V$_{2}$Re (space group I4/mmm, tetragonal), compare: mixture by BEEF-vdW => BEEF-vdW formation energy -0.326 eV per atom, σ(ΔE$_{f}$) over the BEEF-vdW ensemble 0.016 eV per atom, ensemble error estimate for the energy with respect to the mixture of competing phases 1 meV per atom, ensemble probability of stability against decomposition into its competing phases 100 %